Calculated properties

With PBEsol on HSE06 geometries, we obtain for Hf-site Nb paired with Hf-site Y in baddeleyite-type HfO2 (charge -1, spin 1/2, about C1 symmetry, nucleus: Y with 7 O at 2.17 to 2.36 Å, part of the defect, 3.3 Å from the atom with the most spin) a spin-up minus spin-down electron count in the atom's Voronoi cell of 0.001 electrons.
With PBEsol on HSE06 geometries, we obtain for C-site B paired with Si-site P in 3C-SiC (3C polytype, charge +1, spin 1/2, about Cs symmetry, nucleus: Si with 3 C at 1.89 Å and 1 B at 1.95 Å, 1.95 Å from the atom with the most spin) (remark: probably depends on the cell's size) a spin-up minus spin-down electron count in the atom's Voronoi cell of 0.004 electrons.